Calculated properties

## In3Pt4PdBa2 (P-4m2, #115)
r2SCAN results
mean Bader basin volume (Ba): 25.4 Å³
mean Bader basin volume (Pd): 21.0 Å³
mean Bader basin volume (Pt): 26.5 Å³
mean Bader basin volume (In): 19.3 Å³

## Sc4C2BiSb (P-6m2, #187)
r2SCAN results
absorption of a small sphere in water (400 to 700 nm): 18 μm²/μm³
absorption of a small sphere in water (700 to 1350 nm): 4.6 μm²/μm³

## V5BiO10 (C2/m, #12)
r2SCAN+U results
effective density of valence states at 300 K: 1.8e+20 per cm³
distance to the next valence band of its spin: 0.00 eV
distance to the valence top of the other spin: 0.22 eV

## Bi6Au2PtRh (P21/c, #14)
r2SCAN+rVV10 results
states at the Fermi level per eV per atom of its element (Rh 4d): 0.60
states at the Fermi level per eV per atom of its element (Pt 5d): 0.26
states at the Fermi level per eV per atom of its element (Au 5d): 0.12
states at the Fermi level per eV per atom of its element (Bi 6s): 0.051
states at the Fermi level per eV per atom of its element (Bi 6p): 0.49